Calculated properties

compound; space group; functional; shear modulus (Hill average) [GPa]; Young's modulus (Hill average) [GPa]; elastic constant C11 [GPa]; elastic constant C12 [GPa]; elastic constant C13 [GPa]; elastic constant C33 [GPa]
Ta₇W; No. 166; SevenNet-l3i5 (machine-learned potential); 25.54; 73.63; 230.6; 186.4; 200.1; 252.2